Compound, Symmetry, Case, Method, Remark, Result
adsorbate-free Cu(111), -, "N atom (bonded to 2 C and Sn; one of 2 alike) of intact adsorbed Sn(NMe2)4, coverage 0.67 × 10¹⁴ cm⁻²", PBEsol ΔSCF on r2SCAN+rVV10 geometries, "not checked against measurements; partly dissociated, with a bond stretched by over 18%; at best metastable, as a reacted form is lower", N 1s BE shift vs. N bonded to 2 C and Sn in Sn(NMe2)4(g) (WF of adsorbate-free surface added) -1.23 eV
bare Co(0001), -, "Ti atom (bonded to 4 Cl, and to Co of the surface) of intact adsorbed TiCl4, coverage 1.19 per nm²", r2SCAN ΔSCF on r2SCAN+rVV10 geometries, not checked against measurements; about the mean of a spin-split line; less sure for a transition metal in a compound, "XPS chemical shift of Ti 2p3/2 vs. Ti bonded to 4 Cl in TiCl4(g) (adsorbate-free surface work function added) -5.89 eV; Ti 2p3/2 binding-energy shift excluding final-state relaxation, with the pre-adsorption surface work function added (reference: Ti bonded to 4 Cl in gas-phase TiCl4) -1.48 eV; final-state (FS) term of the Ti 2p3/2 CLS (ref. Ti bound to 4 Cl in TiCl4 gas, adsorbate-free surface WF added) -4.41 eV"
Pb2ZrTiO6, R3m, Zr-site Li, HSE06, -, "r_min(Li–O), charge state q = +3 2.09 angstrom; displacement of Li from the lattice site in charge state +3 0.23 angstrom; r_min(Li–O), charge state q = +1 2.01 angstrom; displacement of Li from the lattice site in charge state +1 0.28 angstrom; r_min(Li–O), charge state q = 0 1.91 angstrom; displacement of Li from the lattice site in charge state 0 0.39 angstrom"
hexagonal La2O3, P-3m1, "Zr on La's site next to interstitial H, charge 0, C1 but nearly Cs symmetry, atom: the defect's H, with 6 La and 6 O as neighbours", r2SCAN, the structure may be metastable in r2SCAN, largest eigenvalue of the on-site force-constant matrix (all other atoms held fixed) 4.15 eV/Å²; on-site force constant along the intermediate principal axis (all other atoms fixed) 3.05 eV/Å²; self-force constant along the softest principal axis with the rest of the lattice frozen 2.28 eV/Å²; harmonic zero-point energy difference (H minus D) 49 meV
"fluorinated monoclinic ZrO2(-111), with 18.0 F per nm²", -, "etch step *ZrF4 + HCl(g) → *ZrF4-Cl + H (on 1 O), where Cl is shared with Zr (HCl splitting its H-Cl bond), at a site with one Zr that starts bonded to O at 1.97, O at 1.99, O at 2.24, F at 2.02, F at 2.07, F at 2.16 and F at 2.36 Å, 1.33 nm² cell", HSE06-D3(BJ)//r2SCAN+rVV10, "not checked against measurements; the product is barely a minimum; the surface is metastable, as it has a lower form", energy of the product state with respect to the non-interacting reactants 1.05 eV
"MFM capacitor at V = 0 (film: Pca21 ZrO2 (001), both electrodes: TiN (111) with Ti termination)", -, "8 cation planes thick, rock-salt TiN strained to fit the film, abrupt single-domain model, polarization counted from cubic fluorite, with 1/2 F added for each outermost cation at its top interface", LDA on r2SCAN+rVV10 geometries, not checked against measurements, energy of the up-polarized state relative to the down-polarized state -0.02 J/m^2
cubic Y2O3, Ia-3, "Hf on Y's site, charge 0, spin 1/2, on the Y site with 6 O at a mean 2.28 Å, about C1 symmetry, nucleus: Y with 6 O at 2.24 to 2.38 Å, 3.82 Å from the atom with the most spin", PBEsol on HSE06 geometries, -, site spin magnetisation (Voronoi-cell integration) 0.141 electrons
rutile TiO2, P42/mnm, "Pt on Ti's site, charge +2, spin 1, about C1 symmetry, nucleus: O with 1 Pt at 1.96 Å and 2 Ti at 1.97 to 1.99 Å, 2.52 Å from the atom with the most spin, mean of 2 alike", HSE06, -, ¹⁷O hyperfine coupling (Axx + Ayy + Azz)/3 -1.53 MHz; ¹⁷O anisotropic HFCC A_aniso (A∥ = A_iso + 2A_aniso) -5.81 MHz; oxygen-17 quadrupole coupling constant (QCC) -6.39 MHz; EFG asymmetry parameter η 0.32; site spin magnetisation (Voronoi-cell integration) 0.053 electrons; integrated s spin density inside the atomic PAW sphere 0.001 electrons
a-InGaZnO (In:Ga:Zn = 1:4:1), -, "O atom (bonded to 3 Ga and 1 Zn at 1.85 to 2.07 Å), quenched structure 7, no defects", r2SCAN, such values missed their lab check; a learned potential made the glass, NQCC C_Q for ¹⁷O -2.31 MHz; EFG asymmetry parameter η 0.72
TaN, P-6m2, "bound Cl–vacancy pair, with the vacancy on the N site,, Cl coordinated by 6 Ta and 8 N", r2SCAN, -, "Cl LVM energy (lowest of 3 modes, fixed host) 55 meV; intermediate ħω of the three localized Cl modes in a rigid host lattice 55 meV; vibrational quantum hν of Cl in a rigid host (stiffest of three modes) 56 meV"
amorphous Ga-Zn mixed oxide with a molar Ga-to-Zn ratio of 5:1, -, "O atom (of a hydroxyl; neighbours Ga at 2.03 Å (which has 5 O), Zn at 2.09 Å (5 O), Ga at 2.10 Å (4 O); H at 1.009 Å; 1.01 Å from the defect) at interstitial H (charge -1; as a hydroxyl; nearest metals Ga at 2.3 Å, Ga at 2.4 Å, Ga at 2.4 Å, Zn at 2.7 Å and Ga at 3.1 Å)", LAK ΔSCF on r2SCAN geometries, "a learned potential made the glass; metals trap two of the electrons; includes a lasting rearrangement of the glass; without the cell's charged background, about 0.2 eV higher per unit of positive charge", "O 1s chemical shift in binding energy, referenced to the average of all O sites in the defect-free film 0.86 eV"
"fluorinated m-ZrO2(-111), F areal density 18.0 × 10¹⁴ cm⁻²", -, "reaction Zr(SCH3)2* + F* + CH3SH(g) → Zr(SCH3)3* + HF(g) at a top Zr atom (originally bonded to 6 F; already out on the surface, 6.4 Å from its lattice site), restructured surface, 1.33 nm² supercell", HSE06-D3(BJ)//r2SCAN+rVV10, "not checked against measurements; a state may be metastable; includes a rearrangement of the surface; the surface has many rebuilt forms, and lower ones may exist; the surface is metastable, as it has a lower form", ligand uptake energy (negative = exothermic) 0.65 eV
the gas-phase reaction WCl5 + SiH(OSiH3)3 → WHCl4 + SiCl(OSiH3)3, -, second reactant: a molecular model of a hydride; surface modeled: silica, ωB97M-V//ωB97X-D3(BJ), not checked against measurements; strong spin-orbit coupling is left out, "ΔG_rxn (200 °C, 1 bar) -39.8 kJ/mol; ΔG_rxn (300 °C, 1 bar) -42.1 kJ/mol; ΔG_rxn (400 °C, 1 bar) -44.2 kJ/mol"
c-Si, -, "complex formed by a substitutional Te atom and a substitutional B atom, total spin moment of 0 μB in the +1 charge state and 1 μB in the 0 charge state", HSE06 + one-dimensional multiphonon theory, "depends on the cell's size; other routes probably dominate; such values missed their lab check badly, and real capture can be far faster", "electron capture cross section by direct multiphonon emission at 300 K for the defect in charge state +1 2.2e-14 cm²; electron capture cross section by direct multiphonon emission at 150 K for the defect in charge state +1 3.4e-14 cm²; electron capture cross section by direct multiphonon emission at 450 K for the defect in charge state +1 1.9e-14 cm²; direct multiphonon electron capture coefficient at 300 K for the defect in charge state +1 4.6e-07 cm³/s; apparent activation energy for thermally activated electron capture, from σn(T) near 300 K, capture at charge +1 -0.01 eV"
amorphous HfO2 surface with OH at an areal density of 6.7 nm⁻², -, "Ta atom (in C12H29N3Ta; bonded to 3 N, and to 2 O of the surface) of the adsorbed product of the step O-H* + Ta(NtBu)(NEt2)3 → O-Ta(NtBu)(NEt2)2* + HNEt2, coverage 0.84 × 10¹⁴ cm⁻²", HSE06 ΔSCF on r2SCAN+rVV10 geometries, "its lab check passed, but had no case like this; one small patch, and a learned potential made the glass; its calibration, in a metal, may not carry over; the product may have lower forms; less sure for a transition metal in a compound", "Ta 4f7/2 binding energy (referenced to the vacuum level of the adsorbate-free surface, calibrated to one measured line) 28.47 eV"
Ge4SeS3, P-1, "Nb on Ge's site, an ordered alloy, on the 2i site with 3 S neighbours at a mean 2.44 Å", r2SCAN+rVV10 with HSE06 band edges, -, "E_ZPL (electron capture, initial charge +1) 1.15 eV"